With DFT-LDA, we obtain for the Pt2Pd2Ni5(100) surface (C2/m) (10.4 Å film) a work function of 5.13 eV.
With DFT-LDA, we obtain for a neutral missing Zn atom (v_Zn) (site 3 of 3) in ordered Mg0.5Zn0.5Se (Cm) (24-atom cell) (remark: doubtful: the moment doesn't fit the electron count, so bands are partly filled on this k-mesh) a net spin moment of the cell of 1.615 μB and a largest spin moment on one atom of 0.415 μB.
With EAM (force field), we obtain for Ti3Mo (Imma) (remark: doubtful) a volume of 17.1 Å³/atom.
Calculations on the BiSF(11-20) surface (P63mc) (4.0 Å film) with DFT (PBEsol) yield a surface energy of 0.35 J/m2.